| Formula | Space group | System | Functional | Remark | Result |
|---|---|---|---|---|---|
| WAl2 | Fm-3m, #225 | - | PBE | - | lowest optical phonon at the zone centre (negative if imaginary) 257.2 cm⁻¹ |
| In2AlSb3 | P3m1, #156 | - | PBEsol | doubtful: the gap is so narrow that the bands may be crossed or inverted | computed band gap 0.1 eV |
| Ca2Ti2MnO8 | C2/m, #12 | - | r2SCAN | - | largest spin moment on one atom 2.503 μB |
| CrVPt2Cd2 | R3m, #160 | - | PET-OMat-S (machine-learned potential) | not the ground state | volume 19 Å³ per atom |
| PtNiAl2 | P21 | -1.6% biaxial strain in the (010) plane | PBEsol | - | density of states within about 0.2 eV of the Fermi level 0.218 states/eV per atom; energy relative to the unstrained cell 7.167 meV/atom; mean in-plane stress, positive in tension -5.451 GPa |
| MnZn4 | Im-3m, #229 | uniaxial strain ∥ [001]: +2% | PBEsol | not the ground state | density 5.838 g/cm³; mean distance to the nearest neighbour 2.445 Å; shortest distance from Zn to its first shell of neighbours 2.445 Å; longest distance from Zn to its first shell of neighbours 2.445 Å; mean transverse strain -0.968 % |
| As2S3 | - | sheet | revPBE+D3 | - | computed smallest direct gap 1.231 eV |
| CoNi2Si6 | P-3m1, #164 | +2.4% [0001] uniaxial strain, lateral dimensions fixed | PBEsol | - | mean distance to the nearest neighbour 2.311 Å; shortest distance from Co to its first shell of neighbours 2.298 Å; longest distance from Co to its first shell of neighbours 2.311 Å |
| Pb2SSe | R-3m | +3% biaxial strain in the (11-20) plane | PET-OMAD-S (machine-learned potential) | - | energy relative to the unstrained cell 12.25 meV/atom; mean in-plane stress, positive in tension 2.317 GPa |
| RuNiSi4 | R-3m, #166 | - | PBE | - | volume 14 Å³ per atom |
| Hf2TiSe4Te2 | P3m1, #156 | +0.8% (0001) biaxial strain | PBE+D3(BJ) | - | energy relative to the unstrained cell 0.959 meV/atom; mean in-plane stress, positive in tension 0.836 GPa |
| V2NbTa2C5 | Imm2 | on the lattice of Ti2NbTa2C5 | PBE | - | computed band gap 0.0 eV |